Calculated properties

Within r2SCAN+rVV10, GaS2 (space group Ima2) is found to have a formation energy per atom of -0.63 eV per atom.

trititanium pentoxide (space group P21/c) was studied in r2SCAN+U, where its calculated density equals 4.25 g/cm^3 and its formation energy with respect to competing phases equals 11 meV/atom. When Ti3O5 (β) is measured, the density is 4.29 g/cm³.

Within DFT (r2SCAN), Al4SiC2 (space group R-3m) is found to have a formation energy per atom of -0.07 eV per atom.

Within DD-r2SCANH with spin-orbit coupling, anti-Ruddlesden–Popper Ca4As2O (space group I4/mmm) is found to have a calculated E_gap of 2.22 eV.

CuBa4O4 (space group R-3m) was studied in DFT (r2SCAN), where its magnetic moment equals 0.00 μ_B/atom.

Within r2SCAN+U, Fe4BaO7 (space group P-31c) is found to have a formation energy per atom of -1.99 eV per atom.

the ThAgNTe(103) surface (space group P4/nmm) was studied in DFT (r2SCAN) (remark: may be polar), where its surface formation energy equals 0.85 J/m2.

CoFe3B3 (space group Cmcm) was studied in DFT (r2SCAN) (remark: the magnetic order is undecided), where its magnetic moment equals 1.03 μ_B/atom.

Within DFT (r2SCAN), CuNb2B2 (space group P4/mbm) (spin polarisation off) is found to have a calculated E_gap of 0.00 eV.

Within DFT (PBEsol), Bi9Co2La9 (space group I4/mmm) is found to have a modulus of rigidity (G) of 27 GPa and a tensile modulus of 70 GPa.

Within r2SCAN+rVV10, Sn4AgAs3 (space group P-43m) is found to have a formation energy per atom of 0.06 eV per atom.

the MgGeBi2(110) surface (space group I-42d) was studied in r2SCAN+rVV10, where its surface formation energy equals 0.50 J/m2.

TiCaF4 (space group R-3m) was studied in r2SCAN+U, where its modulus of rigidity (G) equals 49 GPa and its tensile modulus equals 128 GPa.

MoEu2O4 (space group Pbca) was studied in r2SCAN+U, where its formation energy per atom equals -2.85 eV per atom.

OsB (space group I41md) was studied in the RPA on formation and cohesion (on r2SCAN's orbitals), where its compound formation energy from RPA total energies equals -0.14 eV per atom and its atomisation energy per atom within the random phase approximation (RPA) equals 7.28 eV per atom.

Within DFT (r2SCAN), Tc2SrK2O5F2 (space group P21/m) is found to have a formation energy per atom of -2.34 eV per atom.

Ni2TeS2 (space group P3) was studied in r2SCAN+rVV10, where its maximum atomic magnetic moment μ_max equals 0.65 μ_B, its magnetic polarization J equals 0.04 T and its spin polarization ratio at the Fermi energy (absolute value) equals 38 %.

MgScNH2 (space group P3m1) was studied in AFQMC on cohesion (with the RPA's size correction), where its AFQMC atomization energy per atom equals 3.90 eV per atom and its correlation fraction of the cohesive energy (E_coh^corr/E_coh) equals 36 %.

The (10-17) surface of MgZr2NbO3N3 (space group R3) was studied in DFT (r2SCAN) (remark: may be polar), where its surface formation energy equals 1.60 J/m2.

AlBe4O4N (space group Imm2) was studied in DFT (r2SCAN), where its calculated density equals 3.08 g/cm^3, its formation energy with respect to competing phases equals 112 meV/atom and its atomisation energy per atom equals 6.09 eV per atom.

Within r2SCAN+rVV10, AlAg5S4 (space group P-421c) is found to have a formation energy per atom of -0.37 eV per atom.

V4CP2 (space group Pbam) was studied in DFT (r2SCAN), where its mean atomic volume equals 12.1 Å3/atom.

Within DFT (r2SCAN), SnGaTi (space group Pmmm) is found to have a formation energy per atom of -0.23 eV per atom.

TcTiO4 (space group P21/c) was studied in DFT (r2SCAN), where its formation energy per atom equals -2.49 eV per atom.